Calculated properties

La3Lu4Th4 in I4/mmm; r2SCAN; calculated density 9.54 g/cc; E_coh 4.76 eV/atom; total DOS at the Fermi energy 1.337 per eV per atom
Na2Fe3O6 in P-1; r2SCAN+U+rVV10; mean atomic volume 11.4 Å3/atom
OsB in P-6m2; PBE; mean atomic volume 10.4 Å3/atom
GdPdSi in Pnma; r2SCAN; maximum local moment m_max 7.08 μB; μ0M 0.00 T; absolute spin polarisation at the Fermi level 0.0 %; energy of the lowest non-ferromagnetic order relative to the ferromagnetic state -8 meV per magnetic atom
BaLu2O4 in P2/c; r2SCAN; E_form -3.51 eV/atom
CoI2 in Pnnm; r2SCAN+U+rVV10; magnetic moment 0.00 μB/atom
CsTaTe3 in Ima2; r2SCAN; magnetic moment 0.00 μB/atom
Ba3Ho2O6 in R-3c; HSE06; E_form -3.09 eV/atom
MgSeO3 in R-3; vdW-DF3-opt2; E_exf 16.5 meV/Å^2
LiIrS2 in P3m1; evGW0; theoretical band gap 2.26 eV
Ni2CdB2 in Cmmm; r2SCAN; bulk elastic modulus 168 GPa
calcite-type NiCO3; r2SCAN; theoretical band gap 3.05 eV
YbPd2Al3 in P6/mmm; PBE; magnetic moment 0.00 μB/atom
Sr3SbBr3 in Pm-3m; diffusion Monte Carlo on cohesion (with LDA's fixed nodes); DMC cohesive energy 3.71 eV/atom
ScTiO3 in Cc; r2SCAN+U; maximum local moment m_max 0.66 μB; μ0M 0.00 T; energy of the lowest non-ferromagnetic order relative to the ferromagnetic state -6 meV per magnetic atom
LiPd in Cmmm; r2SCAN; theoretical band gap 0.00 eV